{"compound": "N_O in a-InGaZnO4 (cooling rate 3 K/ps)", "system": "O site with d(O–Zn) = 1.99 Å and d(O–In) = 2.03, 2.05 Å in the defect-free cell", "method": "r2SCAN", "remark": "a learned potential made the glass; not checked against measurements, and a related check on crystals missed; a single hole may be bound too weakly; one site in one model", "(0/+) CTL below the CBM [eV]": 1.07, "(-/0) CTL below the CBM [eV]": 0.59, "(0/+) CTL above the VBM [eV]": 0.49, "(-/0) CTL above the VBM [eV]": 0.97}
{"compound": "amorphous SiO2 with 4.1 OH per nm²", "system": "reaction [C2H2N3]* + Ru(EtCp)2 → EtCp* + [C2H2N3]Ru(EtCp) (Ru(EtCp)2 = bis(ethylcyclopentadienyl)ruthenium) at a full inhibitor layer of 1,2,4-triazole (bound by triazole + OH* → C2H2N3* + H2O; 3.4 per nm²), less one molecule per cell,, 1.45 nm² cell, gas at 10 Pa", "method": "transition-state theory on optB88-vdW//r2SCAN+rVV10", "remark": "not checked against measurements; a higher saddle may lie on the way; from a constrained structure, not a true saddle; one patch of a glass that a learned potential made; the slab has a lower form; with estimated vibrations", "base-10 logarithm of the unimolecular rate constant from the adsorbed state in s⁻¹ at 250 °C": -23.4}